[the Bethe-Salpeter equation for an X-ray absorption spectrum (on r²SCAN's bands)] Ta2W2O11 (R-3m, rhombohedral) (remark: at one of O's 3 sites): σ_abs at the first O K-edge XAS peak (BSE) = 1.67 Mb
[the Bethe-Salpeter equation for an X-ray absorption spectrum (on r²SCAN's bands)] Ba3Ga4O9 (P-1, triclinic), element: O, site: O4 (remark: at one of O's 9 sites): σ_abs at the first O K-edge XAS peak (BSE) = 2.14 Mb
[the Bethe-Salpeter equation for an X-ray absorption spectrum (on r²SCAN's bands)] Ho4Zr3O12 (P-1) (remark: at one of O's 6 sites): σ_abs at the first O K-edge XAS peak (BSE) = 1.96 Mb
[the Bethe-Salpeter equation for an X-ray absorption spectrum (on r²SCAN's bands)] gurimite (barium orthovanadate) (remark: at one of O's 2 sites): σ_abs at the first O K-edge XAS peak (BSE) = 2.08 Mb
[the Bethe-Salpeter equation for an X-ray absorption spectrum (on r²SCAN's bands)] zirconium(IV) molybdate (ZrMo2O8) (C2/c, monoclinic) (remark: at one of O's 4 sites): σ_abs at the first O K-edge XAS peak (BSE) = 1.21 Mb
[the Bethe-Salpeter equation for an X-ray absorption spectrum (on r²SCAN's bands)] gamma-erbium pyrosilicate (remark: at one of O's 4 sites): σ_abs at the first O K-edge XAS peak (BSE) = 1.48 Mb
[the Bethe-Salpeter equation for an X-ray absorption spectrum (on r²SCAN's bands)] orthorhombic yttrium indate (remark: at one of O's 2 sites): σ_abs at the first O K-edge XAS peak (BSE) = 2.08 Mb
[the Bethe-Salpeter equation for an X-ray absorption spectrum (on r²SCAN's bands)] sodium metaaluminate (NaAlO2) (Pna2_1, orthorhombic) (remark: at one of O's 2 sites): σ_abs at the first O K-edge XAS peak (BSE) = 1.85 Mb
[the Bethe-Salpeter equation for an X-ray absorption spectrum (on r²SCAN's bands)] teepleite (Na2[B(OH)4]Cl): σ_abs at the first O K-edge XAS peak (BSE) = 1.51 Mb
[the Bethe-Salpeter equation for an X-ray absorption spectrum (on r²SCAN's bands)] dimercury(I) monofluorophosphate (Hg2PO3F) (Ibam, orthorhombic) (remark: at one of O's 2 sites): σ_abs at the first O K-edge XAS peak (BSE) = 1.08 Mb
[the Bethe-Salpeter equation for an X-ray absorption spectrum (on r²SCAN's bands)] MgCrO4 (Cmcm) (remark: at one of O's 2 sites): σ_abs at the first O K-edge XAS peak (BSE) = 3.09 Mb
[the Bethe-Salpeter equation for an X-ray absorption spectrum (on r²SCAN's bands)] sodium trihydrogen selenite (NaH3Se2O6) (P2_1/c, monoclinic) (remark: at one of O's 3 sites): σ_abs at the first O K-edge XAS peak (BSE) = 2.98 Mb
[the Bethe-Salpeter equation for an X-ray absorption spectrum (on r²SCAN's bands)] Ruddlesden-Popper Ca3Ti2O7: σ_abs at the first O K-edge XAS peak (BSE) = 1.61 Mb